* C15 Cr2Ti, +3.38% shear strain between [001] and [110]: HSE12 softest optical mode frequency at q = 0 (negative if unstable) 245.1 1/cm
* AlYCO (R-3m): MACE-MPA-0 (machine-learned potential) B0 156 GPa
* BiSb3O8 (C2): DFT-PBEsol mean electronic dielectric constant ε∞ 5.563, directionally averaged long-wavelength refractive index 2.359
* α-lead(II) oxide, +1.6% uniaxial strain along [100]: rVV10 (remark: without LO-TO splitting) highest phonon wavenumber at q = 0 (without LO–TO splitting) 388 1/cm
* Zr2SiGeO8 (I-4): DFT-PBEsol shear modulus (VRH average) 96.06 GPa, VRH Young's modulus 253.4 GPa, maximum zone-centre vibrational frequency of the computational cell 840.9 1/cm, energy of mixing ΔE_mix (reference states: ZrGeO4 and ZrSiO4, both in space group I41/a) 4.721 meV per atom, νH 0.319, aggregate compressional wave velocity VP 8.009 km/s
* Fe5Ga (Cmmm), -1.6% biaxial strain in the (001) plane: DFT-PBEsol net magnetic moment μ 1.77 Bohr magnetons per atom
* ReCrNb10 (I4/mmm): MACE-MPA-0 (machine-learned potential) (remark: without LO-TO splitting) highest phonon wavenumber at q = 0 (without LO–TO splitting) 232 1/cm
* PdLaSi (P-6m2), +2.4% uniaxial strain along [1-100], other dimensions held: DFT-r2SCAN average nearest-neighbor distance 2.738 angstrom, shortest La–X distance (X in the first shell) 3.276 angstrom, distance from lanthanum to the furthest atom in its first coordination sphere 3.333 angstrom
* GaAl2SrGe (Imm2): PET-MAD-S 1.6 (machine-learned potential) cell volume per atom 21.8 Å3/atom
* Cu4TiTe2S2 (Fmm2): BLYP ΔHf -0.48 eV per atom
* Ca4LiB3N6 (Im-3m): DFT-HSE06 calculated electronic band gap 3.34 eV
* FrIn2Cl3 (I4/mmm): PET-MAD-S 1.6 (machine-learned potential) cell volume per atom 37.0 Å3/atom